Q: What does r2SCAN+rVV10 give for Al–Sc co-doped polar o-phase ZrO$_{2}$ (Pca2_1) with Al on 6.25% and Sc on 6.25% of cation sites, compensated by vacancies on 3.12% of O sites (stress-free, one quasi-random Zr28Al2Sc2O62 cell) (remark: a more distorted form of the stress-free polar phase is lower)?
A: The effective coordination number around Al is 4.8, the average length of bonds to Al is 1.882 Å, the effective coordination number around Zr is 6.4, the average length of bonds to Zr is 2.133 Å, the effective coordination number around Sc is 6.5 and the average length of bonds to Sc is 2.137 Å.

Q: What does HISS + transition-state theory with a kT/h prefactor give for an O vacancy near the interface of orthorhombic Hf0.5Zr0.5O2(100) on amorphous SiO2 (0.3 Å into the orthorhombic Hf0.5Zr0.5O2 from interface 1, total charge 0, reaction: the O vacancy + H2 → 2 H on its cations) (remark: one path at one site in one model; the bonds that change differ from those named; not checked against measurements)?
A: The log10 of the ZPE-corrected reverse rate constant in s⁻¹ at 125 °C is -9.1 and the log10 of the ZPE-corrected reverse rate constant in s⁻¹ at 400 °C is 0.1.